Calculated properties

At the rev-vdW-DF2 level, cubic PtCr3N [No. 221] shows a density of states within about 0.4 eV of the Fermi energy of 1.282 states/eV per atom.